Ge(110) surface with all other surface sites capped by H, reaction AsCl3(g) → AsCl2* + Cl* (dissociative adsorption) at two bonded surface atoms (bare Ge and bare Ge), periodic surface cell, 1.36 nm² | transition-state theory on HSE06-D3(BJ)//r²SCAN+rVV10 (remark: r2SCAN+rVV10 missed its lab check on barriers) | log10 of the rate of crossing the barrier in s⁻¹ (from the gas at 1 Torr, per free site, 500 °C) 4.3 | log10 of the rate constant of crossing the barrier in s⁻¹ (from the adsorbed state, 300 °C) 11.0 | log10 of the rate constant of crossing the barrier in s⁻¹ (from the adsorbed state, 400 °C) 11.2 | log10 of the rate constant of crossing the barrier in s⁻¹ (from the adsorbed state, 500 °C) 11.4
cleavage of the In–N bond by aqueous OH⁻ in the InCl2(H2O)-NH2 cluster model of InN, reactants plus 3 explicit H2O, etchant conc. 1 M, hydrolysis route | ωB97M-V/C-PCM//B3LYP-D4 (remark: this method missed its lab check; the metal has fewer neighbors than in many solids, so may react far more easily than its film; the metal may hold too few waters; ωB97M-V's barriers on metals are below measured ones) | Gibbs energy barrier at 25 °C (largest rise from the reactants or any minimum reached first) 43.8 kJ/mol | log10 of the Eyring rate per bond in s⁻¹ (25 °C, 1 mol/L of etchant) 5.1
initially bare Mo(110), after adsorbing 21.5 F per nm², 0.84 nm² cell | r²SCAN+rVV10 (remark: a rebuilt layer, which a real surface needn't reach) | number of broken back bonds in the cell 6
polar Pca2₁ phase of ZrO2 with 3.12 cat.% Sr and compensating vacancies on 1.56% of O sites, biaxially strained (0%) (001) film, single Zr31SrO63 SQS, coherent polarization reversal, O-crossing path through Pbcm (cation planes traversed) | DFT-r2SCAN (remark: not checked against measurements) | switching barrier 142.5 meV per formula unit | energy of the reversed state relative to the start, with the dopants left in place -0.1 meV per formula unit | spontaneous polarization (half the charge switched along c) 65.9 μC/cm²
InGaZnO4 quenched into the amorphous state at 3 K ps⁻¹, O atom (bonded to 3 In and 1 Ga; 3.35 Å from the defect) at an O vacancy (charge +2; the missing O was bonded to 3 In; nearest metals In at 2.3 Å, In at 2.6 Å, In at 2.7 Å, Ga at 2.8 Å and Ga at 3.1 Å) | DFT-r2SCAN (remark: not checked against measurements; a learned potential made the glass; without the cell's charged background, about 0.2 eV higher per unit of positive charge; with the core hole its sign may differ) | initial-state O 1s binding-energy shift (relative to its element's mean in the defect-free film) 0.34 eV | initial-state O 1s binding-energy shift (relative to the same atom without the defect) 0.12 eV
inward diffusion of C at the Si-terminated CoSi2(111) surface, 2.0 C atoms/nm², from its most stable site up to 2.58 Å deep to that 2.58 to 5.16 Å deep | rev-vdW-DF2 (remark: not checked against measurements; the thin clean slab is slightly more stable with its upper planes slid; the saddle leads to a state with a displaced host atom) | overall barrier (without zero-point energy) 1.51 eV | zero-point correction to the barrier -0.03 eV | rate prefactor (300 °C) 7.3e+12 s⁻¹
an isolated pair of neutral Si and Sb atoms, lowest electronic state found | scalar-relativistic r²SCAN | energy of the next electron configuration found above the lowest (0.45 Å apart) 0.02 eV | energy of the next electron configuration found above the lowest (0.5 Å apart) 0.93 eV | energy of the next electron configuration found above the lowest (0.6 Å apart) 0.96 eV | energy of the next electron configuration found above the lowest (2 Å apart) 0.75 eV | energy of the next electron configuration found above the lowest (2.2 Å apart) 0.16 eV
interstitial Ti in amorphous Ta75Si25, inserted into the largest voids, then relaxed, average over sites | RPBE on r²SCAN geometries (remark: not checked against measurements; a learned potential made the glass) | solution energy (against bulk Ti) 1.01 eV
volume diffusion of S in fcc Ag | DFT-PBEsol (remark: the same calculation in r2SCAN missed its lab check) | migration barrier of the pair of substitutional S and a vacancy on Ag sites 0.61 eV | migration barrier of the S interstitial or interstitialcy 0.50 eV
clean Si(001)-2×1 at an in-plane strain of −1.5%, reaction Si2H6(g) → Si2H5* + H* (dissociative adsorption) at the two atoms of one dimer (bare Si and bare Si), periodic surface cell, 2.29 nm² | r²SCAN+rVV10 (remark: this method missed its lab check on barriers) | activation barrier (from the adsorbed state) 0.18 eV | transition-state energy (relative to the separated reactants) -0.45 eV | reverse barrier 2.06 eV | overall barrier (largest rise from any state to a later one) 0.18 eV
asymmetric 35.4° grain boundary (1 -4 1)/(-11 -4 5) (Σ27) in fcc Ir | DFT-PBEsol (remark: not checked against measurements) | grain boundary energy 2.14 J/m²
AlClI2 adsorbed on Al-terminated Al3Ti(110) | detailed balance with unit sticking on RPBE//rev-vdW-DF2 (remark: the same calculation in rev-vdW-DF2 missed its lab check on binding energies; some starts fell apart, so it may be short-lived) | log10 of the desorption rate constant in s⁻¹ (200 °C) 4.1 | log10 of the desorption rate constant in s⁻¹ (300 °C) 6.4 | log10 of the desorption rate constant in s⁻¹ (400 °C) 8.0
a-Si3N4 with 4.3 NH2/nm² and 4.3 NH/nm², methanesulfonic acid adsorbed, simulation cell cross-section 1.16 nm² | optB88-vdW//r²SCAN+rVV10 (remark: not checked against measurements; one patch of a glass that a learned potential made; the slab has a lower form) | molecular adsorption energy (negative if bound) -1.09 eV
Ge-doped layered hexagonal Al0.75Sc0.25N with charge-compensating cation vacancies (Ge on 6.25%, vacancies on 2.08% of cation sites), layers held flat, zero stress, one Al32Sc12Ge3N48 special quasirandom structure (SQS) | DFT-PBEsol (remark: not checked against measurements) | energy relative to the wurtzite phase 100.4 meV per formula unit
reaction Ru(acac)2(CO)2* → Ru(acac)(CO)2* + acac* on Ru(0001) precovered with 1.3 acac per nm², 1.59 nm² cell, acac: acetylacetonate | optB88-vdW//rev-vdW-DF2 (remark: the same calculation in rev-vdW-DF2 missed its lab check on clean surfaces' barriers; the barrier may be too high, as the path starts above the reactants' lowest state; the saddle is mainly another motion than the bond's breaking; the clean surface's value is doubtful) | energy of the transition state less that on the clean surface, both relative to the gas 0.28 eV
amorphous oxide with a metal composition of In:Ga:Zn = 2:1:1, O atom (bonded to 2 In and 1 Ga at 1.83 to 2.15 Å), melt-quench model no. 6, without defects | DFT-r2SCAN (remark: such values missed their lab check; a learned potential made the glass) | quadrupole coupling C_Q of ¹⁷O 4.00 MHz | field-gradient asymmetry η 0.45
amorphous In-Zn mixed oxide with a molar In-to-Zn ratio of 1:5, Zn atom (bonded to 4 O; 1.91 Å from the defect) at an O vacancy holding one H (charge +1; as H on metal; the missing O was bonded to 4 Zn; nearest metals Zn at 1.9 Å, Zn at 2.0 Å, Zn at 2.0 Å, Zn at 2.8 Å and Zn at 3.1 Å) | LAK on r²SCAN geometries (remark: such values missed their lab check; a learned potential made the glass; the sign means little, as η is near 1) | quadrupole coupling C_Q of ⁶⁷Zn 15.7 MHz
gaseous SH(OEt), name: ethoxohydridosulfur | binary-encounter-Bethe (BEB) theory on Hartree-Fock orbitals with an ωB97M-V threshold (remark: not checked against measurements) | peak total electron-impact ionization cross section 10.4 Å² | electron energy at the peak of the ionization cross section 77 eV
wurtzite GaN, In–vacancy complex (In_Ga–V_Ga), in the lowest-energy configuration along its migration path | DFT-PBEsol (remark: a rival form or path lies close; not checked against measurements) | relaxation volume (charge -3, Fermi level at the valence band top) 11.0 Å³ | relaxation volume (charge -3, Fermi level at the conduction band bottom) -5.8 Å³
pyrite-type O2Os, at the r2SCAN equilibrium geometry | r²SCAN + Boltzmann transport with a constant mean free path (remark: this method missed its lab check) | apparent carrier density from the size of the mean Hall coefficient at 295 K 1.08 ×10²² cm⁻³ | Hall mobility at 295 K per nm of mean free path 3.90 cm²/(V s)
normal-density amorphous SiO2 generated by bond switching, one Ar atom, bottleneck geometry for a single cell: centre to nearest atom of the empty glass 2.22 Å, ring composition 7 Si and 7 O, shortest guest–glass separation Ar···O 2.62 Å | rev-vdW-DF2 on r²SCAN+rVV10 geometries (remark: the same calculation in r2SCAN+rVV10 missed its lab check on average over such films; the glass is a bond-switching model) | barrier to permeation (highest point of the easiest path through the glass, relative to the free gas) 1.42 eV | barrier to diffusion (highest point of the easiest path through the glass, relative to the lowest site) 1.67 eV
formation of CH3C(O)CHC(CH2)O* + OH* from acac* + O* on the Rh(111) facet, acac: acetylacetonate | RPBE//rev-vdW-DF2 (remark: not checked against measurements) | reaction energy (each species adsorbed separately) 0.04 eV
NTi2 (No. 136), Ta diffusion via vacancies, Ti-substitutional, in a pair with V_Ti, rich limits at Δμi = 0 or zero vacancy formation energy, whichever is reached first, without other compounds | DFT-r2SCAN (remark: this method missed its lab check; diffusion in real samples may be far faster) | activation energy of diffusion with equilibrium vacancies (Ti-rich) 6.85 eV | activation energy of diffusion with equilibrium vacancies (N-rich) 4.65 eV
hydrogenated amorphous silicon carbonitride (SiCN:H) with 21% H (modelled as Si46N32C26H28), reaction Si-N + NH3 → Si-NH2 + H-N of one molecule with one Si-N bond, at the bond with the lowest transition state found | PBE0-D3(BJ) on r²SCAN+rVV10 geometries (remark: barely checked against measurements; the glass is a bond-switching model; this glass's gap and easiest reactions may be those of defects; probably about 0.2 eV too low, to judge by coupled cluster on molecules; the molecule may have easier ways to react) | activation barrier (from the molecule's lowest state beside the bond) 0.27 eV